DFT results

We ran r2SCAN+rVV10 on triclinic C18H16O4S2 [P-1] and found that its energy above hull is 241 meV/atom, its cohesive energy is 4.99 eV/atom and its density is 1.61 g/cm³.
We ran r2SCAN on monoclinic PdSc6Se3S2 [C2/m] and found that its permittivity at 633 nm (ε1) is -3.9 and its permittivity at 633 nm (ε2) is 7.5.
We ran r2SCAN on orthorhombic ordered W0.25Mo0.75 [Immm] and found that its elastic constant (C44) is 170 GPa, its elastic constant (C55) is 117 GPa and its elastic constant (C66) is 117 GPa.
When monoclinic Ni2VTeSe2 [P21/m] is calculated with r2SCAN+rVV10, the nearest neighbours (Ni–Se) is 2.32 Å, the nearest neighbours (Ni–Te) is 2.48 Å and the nearest neighbours (V–Se) is 2.49 Å.
When CsGdBeTe3 [Cmcm] is calculated with r2SCAN+rVV10, the energy above hull is 29 meV/atom, the cohesive energy is 3.97 eV/atom, the density is 5.38 g/cm³ and the formation energy with spin-orbit coupling is -1.216 eV/atom.
When CsGdMnSe3 [Cmcm] is calculated with r2SCAN+rVV10, the electrons per atom (filled shells, Cs 5p) is 6.0, the band centre from the valence band top (filled shells, Cs 5p) is -7.98 eV, the electrons per atom (filled shells, Gd 5d) is 1.9, the electrons per atom (filled shells, Gd 4f) is 7.1, the band centre from the valence band top (filled shells, Gd 4f) is -4.49 eV and the electrons per atom (filled shells, Mn 3d) is 5.4.
We ran r2SCAN+rVV10 on rhombohedral PdSc7Br12 [R-3] and found that its energy above hull is 12 meV/atom, its cohesive energy is 4.27 eV/atom and its density is 4.34 g/cm³.
When monoclinic NaSn2VCl8 [P2/m] is calculated with r2SCAN+U+rVV10 shifted to the HSE06 gap, the refractive index at 589 nm (at 30° from a) is 2.10, the refractive index at 589 nm (along b) is 2.11 and the refractive index at 589 nm (at 27° from c) is 2.25.
When LaCuON [P4/nmm] is calculated with r2SCAN, the mean Bader charge (La) is 2.01 e, the mean Bader charge (Cu) is 0.68 e, the mean Bader charge (O) is -1.33 e and the mean Bader charge (N) is -1.36 e.
We ran r2SCAN on monoclinic Rb5Tc2O6 [C2/c] and found that its site moments (Tc) is 0.24 μB.
We ran r2SCAN on Mg2Ni3Si Laves phase and found that its nearest neighbours (Ni–Si) is 2.32 Å and its nearest neighbours (Mg–Ni) is 2.69 Å.
When monoclinic C16H19OP [Pc] is calculated with r2SCAN+rVV10, the electrons per atom (filled shells, O 2p) is 5.0 and the band centre from the valence band top (filled shells, O 2p) is -1.46 eV.
When beta-TiBr3 [P63/mcm] is calculated with r2SCAN+U+rVV10 shifted to the HSE06 gap, the refractive index at 589 nm (across c) is 2.12 and the refractive index at 589 nm (along c) is 2.33.
When rhombohedral Sr7Zr(BO3)6 [R-3] is calculated with r2SCAN, the shear modulus is 38.2 GPa, the Young's modulus is 88.8 GPa, the Poisson ratio is 0.16, the density is 4.11 g/cm³, the hydrostatic bulk modulus is 43.7 GPa and the universal anisotropy index is 0.28.
We ran r2SCAN+rVV10 on monoclinic CsRbHfSe3 [C2/c] and found that its mean electron effective mass is 1.70 m_e.
We ran r2SCAN+rVV10 on orthorhombic Y2InBi [Cmcm] and found that its states at the Fermi level per eV per atom of its element (Y 4d) is 0.75, its states at the Fermi level per eV per atom of its element (In 5s) is 0.015, its states at the Fermi level per eV per atom of its element (In 5p) is 0.27, its states at the Fermi level per eV per atom of its element (Bi 6s) is 0.001 and its states at the Fermi level per eV per atom of its element (Bi 6p) is 0.063.
When hexagonal La3BeScS7 [P63] is calculated with r2SCAN, the electron mass (along c) is 0.41 m_e.
When monoclinic Li2GaAlSi2O8·2H2O [P21] is calculated with r2SCAN, the mean Bader basin volume (Li) is 3.0 Å³, the mean Bader basin volume (Ga) is 8.7 Å³, the mean Bader basin volume (Al) is 3.5 Å³, the mean Bader basin volume (H) is 2.4 Å³, the mean Bader basin volume (Si) is 2.8 Å³ and the mean Bader basin volume (O) is 18.1 Å³.
We ran r2SCAN+rVV10 on orthorhombic Ca2SbF [Cmce] and found that its distance to the next valence band is 0.82 eV.
When orthorhombic Ca7SnGe2N2 [Cmmm] is calculated with r2SCAN, the density is 3.47 g/cm³.
When monoclinic Mn5Te8 [C2/m] is calculated with r2SCAN+rVV10, the computed band gap is 0.00 eV.
We ran r2SCAN+rVV10 on La3AuGeSe7 [P63] and found that its quadrupole coupling size (Ge) is 8.75 MHz and its highest NQR line (Ge) is 1.46 MHz.
When tetragonal Ti5Zn4Ga [P4/mmm] is calculated with r2SCAN, the bulk modulus is 117 GPa.
We ran r2SCAN on trigonal K2Zr(AsO4)2 [P-3] and found that its electrons per atom (filled shells, K 3p) is 6.0, its band centre from the valence band top (filled shells, K 3p) is -11.02 eV, its electrons per atom (filled shells, Zr 4d) is 1.7, its band centre from the valence band top (filled shells, Zr 4d) is -3.12 eV, its electrons per atom (filled shells, As 4s) is 0.5 and its band centre from the valence band top (filled shells, As 4s) is -7.74 eV.